Compound	Symmetry	System	Theory	Remark	Isotropic ⁶⁹Ga hyperfine coupling a [MHz]	Axial ⁶⁹Ga hyperfine coupling b (A∥ = a + 2b) [MHz]
alpha-gallium nitride	-	Al_Ga–N_i center, charge +2, spin 1/2, about C1 symmetry, nucleus: Ga with 4 N at 1.94 to 1.96 Å, 3.95 Å from the atom with the most spin	HSE06	the isotropic part lacks core polarization	-7.79	0.48
monoclinic gallium oxide	-	point defect Fe_Ga, charge +1, spin 2, on the Ga site with 6 O at a mean 2.00 Å, about C1 symmetry, nucleus: Ga with 4 O at 1.82 to 1.90 Å, 3.32 Å from the atom with the most spin	r2SCAN on HSE06 geometries	the ground state is unsure; the isotropic part lacks core polarization; in a test radical the isotropic part was over 25% off the all-electron value	8.34	1.00
InGaZnO4	P2/m	interstitial F next to interstitial F, Ga and Zn ordered in rows, charge -1, spin 1/2, about Cs symmetry, nucleus: Ga with 1 F at 1.89 Å and 5 O at 1.91 to 2.11 Å, 1.91 Å from the atom with the most spin, mean of 2 alike	HSE06	this charge is never the stable one; the isotropic part lacks core polarization	-70.6	-0.30
zincblende gallium arsenide	-	point defect P_Ga, charge +1, spin 1/2, about C3v symmetry, nucleus: Ga with 4 As at 2.44 to 2.49 Å, 2.49 Å from the atom with the most spin, mean of 3 alike	DD-PBE0 on HSE06 geometries	rough, as it's sensitive to the k-mesh; the isotropic part lacks core polarization	-14.7	0.40